Computed values

nickel(II) telluride (#166); r2SCAN+rVV10; energy per unit area required to peel a layer from the bulk 36.3 meV/Å^2; exfoliation energy without dispersion correction 17.4 meV/Å^2
calcium hydride iodide (#129); r2SCAN+rVV10; energy per unit area required to peel a layer from the bulk 14.8 meV/Å^2; depth of the highest occupied state below the vacuum level in an isolated layer 6.81 eV; 2D magnetization M2D of a freestanding layer 0 μB per nm²; computed smallest direct bandgap minus fundamental bandgap of an isolated layer 0.16 eV; computed band gap shift of the free-standing single layer relative to the bulk 0.71 eV